crystal  space group  functional  result
orthorhombic Fe2NiCl6  Pnnm, no. 58  r²SCAN+U+rVV10  E_form -1.13 eV/atom
Mg3SeO6  R-3  r2SCAN meta-GGA  net magnetization 0.00 Bohr magnetons per atom
monoclinic Pd2BaS4  P2_1/m, no. 11  r2SCAN meta-GGA  volume per atom 22.5 Å3/atom
K7BaFe8Se8S8  P-4m2  r²SCAN+rVV10  calculated E_g 0.00 eV